Si2N2O in the amorphous state, reaction Si-N + HF → Si-F + H-N of one molecule with one Si-N bond, single bond of length 1.73 Å chosen for a low saddle-point energy, nearest neighbours 3 O and 1 N for the attacked Si and 3 Si for the leaving N, angles to the bond at the latter 116° and 123°; PBE0-D3(BJ) on r²SCAN+rVV10 geometries (remark: a learned potential made the glass; the highest of 2 saddles; the attacked bond doesn't fully break); theoretical E_LUMO − E_HOMO at Γ for the TS cell: 5.38 eV
the gas-phase dissociative electron attachment e⁻ + GeMe(OMe)2 → GeMe(OMe)⁻ + OCH3; B2GP-PLYP-D3(BJ)//ωB97X-D3(BJ) (remark: not checked against measurements); thermochemical threshold Eth(0 K): 1.85 eV
cubic Ag (#225), P_Ag at the unstable stacking fault along the 1/6[11-2] slip path on (111); r²SCAN (remark: not checked against measurements); segregation energy at the site closest to the fault plane (negative = bound): -0.064 eV; change in fault energy per 1% of sites, estimated for a dilute random solid solution: -2.9 mJ/m²
γ-Ni31Si12; rev-vdW-DF2; ΔEf: -0.5 eV per atom; vs experimental value: formation enthalpy -1850 kJ/mol